First-principles data

LAK on r²SCAN geometries gives an In atom (bonded to 5 O; 3.73 Å from the defect) at an O vacancy (charge +2; the missing O was bonded to 4 In; nearest metals In at 2.0 Å, In at 2.3 Å, In at 2.5 Å, In at 2.6 Å and In at 3.1 Å) in amorphous In-Ga-Zn oxide (In:Ga:Zn = 4:1:1) (remark: such values missed their lab check, which had only other elements; a learned potential made the glass; includes a lasting rearrangement of the glass) a nuclear quadrupole interaction constant C_Q(¹¹⁵In) of -78 MHz.
r2SCAN predicts that an In atom (bonded to 7 O at 2.08 to 2.38 Å) in amorphous oxide of In and Ga in the atomic ratio 2:1 (melt-quench model no. 8, without defects) (remark: such values missed their lab check, which had only other elements; a learned potential made the glass) has a nuclear quadrupole interaction constant C_Q(¹¹⁵In) of -254 MHz and a η<sub>Q</sub> of 0.25.
LAK on r²SCAN geometries predicts that an In atom (bonded to 5 O; 3.69 Å from the defect) at interstitial H (charge +1; as a hydroxyl; nearest metals In at 2.7 Å, Zn at 2.9 Å, In at 3.0 Å, Zn at 3.0 Å and In at 3.0 Å) in a-InGaZnO (In:Ga:Zn = 2:2:1) (remark: such values missed their lab check, which had only other elements; a learned potential made the glass; includes a lasting rearrangement of the glass) has a nuclear quadrupole interaction constant C_Q(¹¹⁵In) of -112 MHz.
HSE06 on r²SCAN geometries gives an In atom (bonded to 6 O; 3.31 Å from the defect) at an O vacancy (charge +2; the missing O was bonded to 3 In; nearest metals In at 2.1 Å, In at 2.2 Å, In at 2.4 Å, Ga at 3.2 Å and In at 3.3 Å) in amorphous InGaZnO4 (remark: such values missed their lab check, which had only other elements; a learned potential made the glass) a nuclear quadrupole interaction constant C_Q(¹¹⁵In) of 126 MHz.
r2SCAN gives an In atom (bonded to 5 O; 3.16 Å from the defect) at interstitial H (charge -1; as H on metal; nearest metals Ga at 1.6 Å, Ga at 1.8 Å, Ga at 2.9 Å, Ga at 3.1 Å and In at 3.2 Å) in amorphous oxide of In and Ga in the atomic ratio 1:2 (remark: such values missed their lab check, which had only other elements; a learned potential made the glass; usually not the lowest form at this charge; includes a lasting rearrangement of the glass) a nuclear quadrupole interaction constant C_Q(¹¹⁵In) of -226 MHz and a η<sub>Q</sub> of 0.69.
r2SCAN gives an In atom (with a share of the trapped electrons; neighbours O at 2.15, 2.21, 2.28 and 2.58 Å; nearest metal In at 2.79 Å; 4.69 Å from the defect) at interstitial H (charge -1; as a hydroxyl; nearest metals Ga at 2.4 Å, In at 2.8 Å, In at 3.0 Å, In at 3.2 Å and Ga at 3.2 Å) in a-InGaZnO (In:Ga:Zn = 3:2:1) (remark: such values missed their lab check, which had only other elements; a learned potential made the glass; it may ionize in a larger cell; metals trap two of the electrons, and in HSE06 such forms are almost never as stable as charge +1; includes a lasting rearrangement of the glass) a nuclear quadrupole interaction constant C_Q(¹¹⁵In) of -182 MHz and a η<sub>Q</sub> of 0.73.
r2SCAN gives an In atom (bonded to 5 O; to 6 O without the defect; 2.49 Å from the defect) at an O vacancy (charge 0; the missing O was bonded to 2 In and 1 Ga; nearest metals Ga at 1.5 Å, In at 2.4 Å, In at 2.5 Å, Zn at 2.9 Å and Ga at 2.9 Å) in amorphous In-Ga-Zn oxide (In:Ga:Zn = 2:3:1) (remark: such values missed their lab check, which had only other elements; a learned potential made the glass) a nuclear quadrupole interaction constant C_Q(¹¹⁵In) of 144 MHz and a η<sub>Q</sub> of 0.79.
r2SCAN predicts that an In atom (bonded to 6 O at 2.16 to 2.36 Å) in a-InGaZnO (In:Ga:Zn = 2:1:1) (melt-quench model no. 8, without defects) (remark: such values missed their lab check, which had only other elements; a learned potential made the glass) has a nuclear quadrupole interaction constant C_Q(¹¹⁵In) of -168 MHz and a η<sub>Q</sub> of 0.58.
LAK on r²SCAN geometries gives an In atom (bonded to 6 O; 3.49 Å from the defect) at interstitial H (charge -1; as H on metal; nearest metals Zn at 2.0 Å, In at 2.0 Å, Zn at 2.0 Å, Zn at 2.3 Å and Zn at 3.1 Å) in amorphous oxide of In and Zn in the atomic ratio 2:1 (remark: such values missed their lab check, which had only other elements; a learned potential made the glass; it may ionize in a larger cell; usually not the lowest form at this charge; the sign means little, as η is near 1) a nuclear quadrupole interaction constant C_Q(¹¹⁵In) of -132 MHz.
r2SCAN gives an In atom (bonded to 5 O at 2.11 to 2.23 Å) in a-InGaZnO (In:Ga:Zn = 10:1:1) (melt-quench model no. 7, without defects) (remark: such values missed their lab check, which had only other elements; a learned potential made the glass) a nuclear quadrupole interaction constant C_Q(¹¹⁵In) of 324 MHz and a η<sub>Q</sub> of 0.36.
LAK on r²SCAN geometries predicts that an In atom (bonded to 4 O and 1 H; to 4 O without the defect; 2.21 Å from the defect) at interstitial H (charge -1; as H on metal; nearest metals Ga at 1.6 Å, In at 2.2 Å, Zn at 2.6 Å, Zn at 2.7 Å and Ga at 3.6 Å) in a-InGaZnO (In:Ga:Zn = 1:1:2) (remark: such values missed their lab check, which had only other elements; a learned potential made the glass; usually not the lowest form at this charge; includes a lasting rearrangement of the glass) has a nuclear quadrupole interaction constant C_Q(¹¹⁵In) of 237 MHz.
r2SCAN predicts that an In atom (bonded to 6 O; 3.86 Å from the defect) at interstitial H (charge -1; as H on metal; nearest metals In at 1.8 Å, Zn at 1.9 Å, In at 2.8 Å, Zn at 2.9 Å and In at 2.9 Å) in amorphous oxide of In and Zn in the atomic ratio 5:1 (remark: such values missed their lab check, which had only other elements; a learned potential made the glass; usually not the lowest form at this charge) has a nuclear quadrupole interaction constant C_Q(¹¹⁵In) of -228 MHz and a η<sub>Q</sub> of 0.87.
HSE06 on r²SCAN geometries gives an In atom (bonded to 5 O; 2.52 Å from the defect) at interstitial H (charge -1; as a hydroxyl; nearest metals Zn at 2.3 Å, In at 2.5 Å, Ga at 2.8 Å, In at 3.0 Å and Zn at 3.2 Å) in a-InGaZnO (In:Ga:Zn = 5:1:6) (remark: such values missed their lab check, which had only other elements; a learned potential made the glass; it may ionize in a larger cell; metals trap two of the electrons, and in HSE06 such forms are almost never as stable as charge +1; includes a lasting rearrangement of the glass; the sign means little, as η is near 1) a nuclear quadrupole interaction constant C_Q(¹¹⁵In) of -241 MHz.
r2SCAN predicts that an In atom (bonded to 5 O; 3.39 Å from the defect) at an O vacancy holding two H (charge 0; as two H on metals; the missing O was bonded to 3 In and 1 Ga; nearest metals Ga at 2.1 Å, In at 2.2 Å, In at 2.2 Å, In at 2.3 Å and In at 3.6 Å) in amorphous In-Ga oxide (In:Ga = 3:1) (remark: such values missed their lab check, which had only other elements; a learned potential made the glass) has a nuclear quadrupole interaction constant C_Q(¹¹⁵In) of -77 MHz and a η<sub>Q</sub> of 0.86.
LAK on r²SCAN geometries predicts that an In atom (neighbours O at 2.08, 2.12, 2.13, 2.17, 2.23 and 2.35 Å; nearest metal Ga at 2.90 Å; 2.51 Å from the defect) at interstitial H (charge +1; as a hydroxyl; nearest metals Ga at 2.4 Å, Ga at 2.5 Å, In at 2.5 Å, Ga at 2.7 Å and Ga at 3.3 Å) in amorphous oxide of In and Ga in the atomic ratio 1:5 (remark: such values missed their lab check, which had only other elements; a learned potential made the glass) has a nuclear quadrupole interaction constant C_Q(¹¹⁵In) of 195 MHz and a η<sub>Q</sub> of 0.31.
r2SCAN gives an In atom (bonded to 5 O; 2.83 Å from the defect) at interstitial H (charge +1; as a hydroxyl; nearest metals Zn at 2.5 Å, Zn at 2.6 Å, In at 2.8 Å, In at 2.8 Å and In at 3.2 Å) in a-InGaZnO (In:Ga:Zn = 2:1:2) (remark: such values missed their lab check, which had only other elements; a learned potential made the glass; includes a lasting rearrangement of the glass) a nuclear quadrupole interaction constant C_Q(¹¹⁵In) of -216 MHz and a η<sub>Q</sub> of 0.62.
r2SCAN predicts that an In atom (bonded to 6 O at 2.13 to 2.28 Å) in amorphous In<sub>2</sub>O<sub>3</sub> (melt-quench model no. 6, without defects) (remark: such values missed their lab check, which had only other elements; a learned potential made the glass) has a nuclear quadrupole interaction constant C_Q(¹¹⁵In) of 133 MHz and a η<sub>Q</sub> of 0.27.
r2SCAN predicts that an In atom (bonded to 5 O; 2.93 Å from the defect) at an O vacancy (charge +2; the missing O was bonded to 3 In and 1 Zn; nearest metals In at 2.5 Å, In at 2.6 Å, Zn at 2.7 Å, In at 2.9 Å and In at 3.4 Å) in a-InGaZnO (In:Ga:Zn = 3:1:1) (remark: such values missed their lab check, which had only other elements; a learned potential made the glass) has a nuclear quadrupole interaction constant C_Q(¹¹⁵In) of 377 MHz and a η<sub>Q</sub> of 0.31.
LAK on r²SCAN geometries predicts that an In atom (bonded to 6 O; to 5 O without the defect; 3.83 Å from the defect) at an O vacancy holding two H (charge 0; as two H on metals; the missing O was bonded to 2 In and 2 Ga; nearest metals Ga at 2.2 Å, Ga at 2.2 Å, In at 2.3 Å, In at 2.8 Å and In at 3.4 Å) in amorphous oxide of In and Ga in the atomic ratio 1:1 (remark: such values missed their lab check, which had only other elements; a learned potential made the glass) has a nuclear quadrupole interaction constant C_Q(¹¹⁵In) of -389 MHz.